Fe1 Hf5 Te3 (space group Pnma) was studied in r2SCAN meta-GGA, where its PDOS(E_F) of iron 3d orbitals per eV per atom of Fe equals 0.52, its PDOS(E_F) of hafnium 5d orbitals per eV per atom of Hf equals 0.70, its PDOS(E_F) of tellurium 5s orbitals per eV per atom of Te equals 0.007 and its PDOS(E_F) of tellurium 5p orbitals per eV per atom of Te equals 0.098. Within r2SCAN meta-GGA, Fe6 Mg1 Sn6 (space group P6/mmm) is found to have a PDOS(E_F) of iron 3d orbitals per eV per atom of Fe of 0.30, a PDOS(E_F) of tin 5s orbitals per eV per atom of Sn of 0.026 and a PDOS(E_F) of tin 5p orbitals per eV per atom of Sn of 0.11. Within r2SCAN meta-GGA, Ga1 Mg5 (space group P-6m2) is found to have a PDOS(E_F) of gallium 4s orbitals per eV per atom of Ga of 0.10 and a PDOS(E_F) of gallium 4p orbitals per eV per atom of Ga of 0.33. Within r2SCAN meta-GGA, Sr2GaSn6 (space group Amm2) is found to have a PDOS(E_F) of strontium 4d orbitals per eV per atom of Sr of 0.23, a PDOS(E_F) of gallium 4s orbitals per eV per atom of Ga of 0.058, a PDOS(E_F) of gallium 4p orbitals per eV per atom of Ga of 0.12, a PDOS(E_F) of tin 5s orbitals per eV per atom of Sn of 0.045 and a PDOS(E_F) of tin 5p orbitals per eV per atom of Sn of 0.27. Within r2SCAN meta-GGA, Yb2IrGe2 (space group C2/m) is found to have a PDOS(E_F) of ytterbium 5d orbitals per eV per atom of Yb of 0.32, a PDOS(E_F) of ytterbium 4f orbitals per eV per atom of Yb of 3.08, a PDOS(E_F) of iridium 5d orbitals per eV per atom of Ir of 0.52, a PDOS(E_F) of germanium 4s orbitals per eV per atom of Ge of 0.019 and a PDOS(E_F) of germanium 4p orbitals per eV per atom of Ge of 0.32. Al9 Fe2 Y1 (space group I41/amd) was studied in r2SCAN meta-GGA, where its PDOS(E_F) of yttrium 4d orbitals per eV per atom of Y equals 0.77, its PDOS(E_F) of iron 3d orbitals per eV per atom of Fe equals 0.94 and its PDOS(E_F) of aluminum 3p orbitals per eV per atom of Al equals 0.21. Within r2SCAN meta-GGA, Mo1 Ru1 (space group C2/m) is found to have a PDOS(E_F) of molybdenum 4d orbitals per eV per atom of Mo of 0.61 and a PDOS(E_F) of ruthenium 4d orbitals per eV per atom of Ru of 0.41. Within r2SCAN meta-GGA, Zr2RuRh (space group P4/mmm) is found to have a PDOS(E_F) of zirconium 4d orbitals per eV per atom of Zr of 0.66, a PDOS(E_F) of ruthenium 4d orbitals per eV per atom of Ru of 0.53 and a PDOS(E_F) of rhodium 4d orbitals per eV per atom of Rh of 0.89. Ba1 Ga1 Ir2 P1 (space group I4mm) was studied in r2SCAN meta-GGA, where its PDOS(E_F) of barium 5d orbitals per eV per atom of Ba equals 0.13, its PDOS(E_F) of iridium 5d orbitals per eV per atom of Ir equals 0.18, its PDOS(E_F) of gallium 4s orbitals per eV per atom of Ga equals 0.053, its PDOS(E_F) of gallium 4p orbitals per eV per atom of Ga equals 0.16 and its PDOS(E_F) of phosphorus 3p orbitals per eV per atom of P equals 0.16. Mn3 P1 (space group I-4) was studied in r2SCAN meta-GGA, where its PDOS(E_F) of manganese 3d orbitals per eV per atom of Mn equals 0.65 and its PDOS(E_F) of phosphorus 3p orbitals per eV per atom of P equals 0.15. filled skutterudite YbCo4P12 was studied in r2SCAN meta-GGA, where its PDOS(E_F) of ytterbium 5d orbitals per eV per atom of Yb equals 0.31, its PDOS(E_F) of ytterbium 4f orbitals per eV per atom of Yb equals 0.22, its PDOS(E_F) of cobalt 3d orbitals per eV per atom of Co equals 0.84 and its PDOS(E_F) of phosphorus 3p orbitals per eV per atom of P equals 0.22. La1 Ni1 Sn2 (space group Cmcm) was studied in r2SCAN meta-GGA, where its PDOS(E_F) of lanthanum 5d orbitals per eV per atom of La equals 0.58, its PDOS(E_F) of lanthanum 4f orbitals per eV per atom of La equals 0.091, its PDOS(E_F) of nickel 3d orbitals per eV per atom of Ni equals 0.56, its PDOS(E_F) of tin 5s orbitals per eV per atom of Sn equals 0.036 and its PDOS(E_F) of tin 5p orbitals per eV per atom of Sn equals 0.25.